Calculated properties

crystal	symmetry	case	functional	remark	result
CdZn2Te3	#20	neutral Cd_Zn (site 1 of 2), 24 atoms per supercell	r²SCAN	-	average nearest-neighbor outward relaxation at the defect site 0.139 Å; largest host-atom relaxation distance 0.156 Å
Sr2Ir4SnSb3	#115	neutral V_Sb (4-fold site), 30 atoms per supercell	r²SCAN	-	average nearest-neighbor outward relaxation at the defect site 0.089 Å; largest host-atom relaxation distance 0.184 Å
Ga4N3As	#6	neutral V_Ga (site 7 of 8), 32 atoms per supercell	r²SCAN	doubtful: the result may have an error that comes from the set-up or the analysis	average nearest-neighbor outward relaxation at the defect site 0.382 Å
KFeMo2O8	#164	neutral V_O (1-fold site), 36 atoms per supercell	r²SCAN	-	average nearest-neighbor outward relaxation at the defect site 0.128 Å; largest host-atom relaxation distance 0.243 Å
Ga5AlAs3Sb3	Pm	neutral Ga vacancy (site 2 of 5), 24-atom cell	r²SCAN	-	average nearest-neighbor outward relaxation at the defect site -0.249 Å; largest host-atom relaxation distance 0.320 Å
MgPd4Zn3	#123	neutral Pd_Zn (site 2 of 3), 32 atoms per supercell	r²SCAN	-	average nearest-neighbor outward relaxation at the defect site 0.013 Å; largest host-atom relaxation distance 0.116 Å
RhCo5Pt2	#139	neutral V_Co (next to 6 Co, 4 Pt and 2 Rh), 32 atoms per supercell	GGA-PBEsol	-	average nearest-neighbor outward relaxation at the defect site -0.006 Å; largest host-atom relaxation distance 0.043 Å
WTi2IrO8	#35	neutral V_Ti (site 2 of 2), 24 atoms per supercell	r²SCAN	-	average nearest-neighbor outward relaxation at the defect site 0.168 Å; largest host-atom relaxation distance 0.249 Å